Calculated properties

formula, symmetry, functional, remark, result
GdAg24InAl6F48, P1, r²SCAN, the magnetic order is undecided, largest local moment 6.86 μB; saturation magnetisation μ_0M_s 0.08 T; energetic preference for ferromagnetism over the lowest-lying alternative ordering 0.0 meV per magnetic atom
YHf5Zr10O29F, P1, r²SCAN, -, r2SCAN electronic dielectric constant 5.47